First-principles data

Within r2SCAN, averaged at 300 K, TlSbO3 (P-31c) is found to have a ⟨m_h*⟩ of 0.87 mₑ. Lu3InO6 (Ia-3) was studied in r2SCAN, averaged at 300 K, where its ⟨m_h*⟩ equals 6.69 mₑ. Zn2As3Br (C2/c) was studied in a calculation of effective masses (r2SCAN on HSE06's structure, without spin-orbit coupling), where its ⟨m_h*⟩ equals 0.72 mₑ, its electron density-of-states effective mass equals 0.50 mₑ, its electron effective mass in the lightest direction equals 0.23 mₑ, its maximum directional electron effective mass equals 0.48 mₑ, its energy separation to the next conduction band at the CBM equals 1.01 eV and its m*_DOS,h equals 1.13 mₑ. Within r2SCAN+U, averaged at 300 K, FeCoAc2O6 (Fm-3m) is found to have a ⟨m_h*⟩ of 3.56 mₑ. Cd8Te7Cl2 (Cm) was studied in r2SCAN+rVV10, averaged at 300 K, where its ⟨m_h*⟩ equals 0.72 mₑ. orthorhombic SnS (Pnma) was studied in r2SCAN, averaged at 300 K, where its ⟨m_h*⟩ equals 0.36 mₑ. In the lab, it shows a hole mass of 0.95 m_e (orthorhombic, density-of-states). cubic PbTiO3 (Pm-3m) was studied in r2SCAN, averaged at 300 K, where its ⟨m_h*⟩ equals 0.481 mₑ. Cd2SiO4 (I-42m) was studied in a calculation of effective masses (r2SCAN on HSE06's structure, without spin-orbit coupling), where its ⟨m_h*⟩ equals 2.41 mₑ, its electron density-of-states effective mass equals 0.35 mₑ, its electron effective mass in the lightest direction equals 0.36 mₑ, its maximum directional electron effective mass equals 0.36 mₑ, its energy separation to the next conduction band at the CBM equals 5.00 eV and its m*_DOS,h equals 3.92 mₑ. CuSr2LiSb2 (P-6m2) was studied in r2SCAN+rVV10, averaged at 300 K, where its ⟨m_h*⟩ equals 0.232 mₑ. Within r2SCAN, averaged at 300 K, Ac2ZnGeO6 (Fm-3m) is found to have a ⟨m_h*⟩ of 1.17 mₑ. BaCaO2 (R-3m) was studied in r2SCAN, averaged at 300 K, where its ⟨m_h*⟩ equals 2.22 mₑ. wurtzite-stannite CdCu2SiS4 was studied in a calculation of effective masses (r2SCAN on HSE06's structure, without spin-orbit coupling), where its ⟨m_h*⟩ equals 1.24 mₑ, its electron density-of-states effective mass equals 0.24 mₑ, its electron effective mass in the lightest direction equals 0.21 mₑ, its maximum directional electron effective mass equals 0.30 mₑ, its energy separation to the next conduction band at the CBM equals 0.74 eV and its m*_DOS,h equals 1.45 mₑ. Within a calculation of effective masses (r2SCAN on HSE06's structure, without spin-orbit coupling), Na2HfWO6 (R-3) is found to have a ⟨m_h*⟩ of 4.10 mₑ, an electron density-of-states effective mass of 3.57 mₑ, an electron effective mass in the lightest direction of 0.56 mₑ, a maximum directional electron effective mass of 0.60 mₑ, an energy separation to the next conduction band at the CBM of 1.59 eV and a m*_DOS,h of 15.75 mₑ. chalcopyrite ZnSiAs2 was studied in r2SCAN, averaged at 300 K, where its ⟨m_h*⟩ equals 0.35 mₑ. TaBi2LaO7 (Imma) was studied in r2SCAN, averaged at 300 K, where its ⟨m_h*⟩ equals 2.54 mₑ. Within a calculation of effective masses (r2SCAN on HSE06's structure, without spin-orbit coupling), GaZn2SbO6 (R3) is found to have a ⟨m_h*⟩ of 3.35 mₑ, an electron density-of-states effective mass of 0.25 mₑ, an electron effective mass in the lightest direction of 0.25 mₑ, a maximum directional electron effective mass of 0.25 mₑ, an energy separation to the next conduction band at the CBM of 4.38 eV and a m*_DOS,h of 7.10 mₑ. Au3Rb3Sb2 (R-3m) was studied in r2SCAN+rVV10, averaged at 300 K, where its ⟨m_h*⟩ equals 0.55 mₑ. BiYAg2S4 (P3m1) was studied in PBE, averaged at 300 K, where its ⟨m_h*⟩ equals 1.40 mₑ. Within r2SCAN, averaged at 300 K, CaCu2O2 (I41/amd) is found to have a ⟨m_h*⟩ of 1.69 mₑ. Tl2Na2P2S6 (C2/m) was studied in r2SCAN+rVV10, averaged at 300 K, where its ⟨m_h*⟩ equals 0.92 mₑ. CrRbSCl (P4/nmm) was studied in r2SCAN+rVV10, averaged at 300 K, where its ⟨m_h*⟩ equals 5.84 mₑ. LaGaTeO6 (P312) was studied in a calculation of effective masses (r2SCAN on HSE06's structure, without spin-orbit coupling), where its ⟨m_h*⟩ equals 3.62 mₑ, its electron density-of-states effective mass equals 0.59 mₑ, its electron effective mass in the lightest direction equals 0.60 mₑ, its maximum directional electron effective mass equals 0.64 mₑ, its energy separation to the next conduction band at the CBM equals 1.41 eV and its m*_DOS,h equals 10.56 mₑ. Within a calculation of effective masses (r2SCAN on HSE06's structure, without spin-orbit coupling), SnAlLaSrO6 (R3) is found to have a ⟨m_h*⟩ of 1.76 mₑ, an electron density-of-states effective mass of 0.51 mₑ, an electron effective mass in the lightest direction of 0.44 mₑ, a maximum directional electron effective mass of 0.57 mₑ, an energy separation to the next conduction band at the CBM of 0.80 eV and a m*_DOS,h of 4.13 mₑ. Within r2SCAN+rVV10, averaged at 300 K, SnCaBa (Pnma) is found to have a ⟨m_h*⟩ of 0.82 mₑ.